Computed values

crystal, space group, case, method, binding energy of one added H atom [eV], volume that one added H atom takes up [Å³], change of the cell's net moment with one H atom added [μB]
Hf2WC3, C2/m, interstitial H, r2SCAN, -1.54, 4.3, 0.00